Computed values

DFT-r2SCAN predicts that the lithium bismuth magnesium oxide Li3BiMg2O6 (space group C2/m) has a conduction-band effective mass of 0.67 mₑ.

DFT-r2SCAN predicts that Li5SbS (space group P4/mmm) has a valence-band separation Ev1 − Ev2 of 1.36 eV.